Computed values

In experiments on MgGeO3 (phase not stated), the formation enthalpy is -1208.3 kJ/mol (298 K). r²SCAN+rVV10 predicts that ilmenite-type MgGeO$_3$ has a ΔE$_f$ of -2.41 eV per atom.
DFT (r2SCAN) predicts that YHf$_2$B$_6$ in P6/mmm, no. 191 has a ΔE$_f$ of -0.91 eV per atom.
DFT (r2SCAN) predicts that AlSiCN in Pmc2$_1$, no. 26 has a ΔE$_f$ of -0.76 eV per atom.
DFT (r2SCAN) predicts that Ca3PdAu in P21/c has a ΔE$_f$ of -0.66 eV per atom.
DFT (r2SCAN) predicts that Sc$_3$PtCu$_2$ in P$\bar{3}$m1, no. 164 has a ΔE$_f$ of -0.66 eV per atom.
DFT (r2SCAN) predicts that YNiGe$_3$ in Cmmm, no. 65 has a ΔE$_f$ of -0.61 eV per atom.
HSE06+D3 predicts that Cu$_2$SiS$_3$ in Cmc2$_1$, no. 36 has a ΔE$_f$ of -0.57 eV per atom.
DFT (r2SCAN) predicts that MgIrF6 in R-3 has a ΔE$_f$ of -2.48 eV per atom.
DFT (r2SCAN) gives KSmGeSe4 in P21 a ΔE$_f$ of -1.33 eV per atom.
DFT (r2SCAN) predicts that Y$_{12}$Co$_6$Al in Im$\bar{3}$, no. 204 has a ΔE$_f$ of -0.11 eV per atom.
Experimentally, C (Fd-3m) has a formation enthalpy of 1.9 kJ/mol, or 0.0197 eV/atom (diamond, 298 K, calorimetry). DFT (r2SCAN) gives diamond (C) a ΔE$_f$ of 0.11 eV per atom.
DFT (r2SCAN) gives LaRh$_3$Sb$_2$ in C2/m, no. 12 a ΔE$_f$ of -0.82 eV per atom.
r²SCAN+rVV10 gives Pb3CdSe4 in R-3m a ΔE$_f$ of -0.66 eV per atom.
DFT (r2SCAN) gives Ir$_2$Ag in P$\bar{3}$m1, no. 164 a ΔE$_f$ of 0.23 eV per atom.
DFT (r2SCAN) gives LiYSiO$_4$ in P2$_1$/c, no. 14 a ΔE$_f$ of -3.27 eV per atom.
DFT (r2SCAN) gives Ba$_2$YAg$_5$Se$_6$ in C2/m, no. 12 a ΔE$_f$ of -1.19 eV per atom.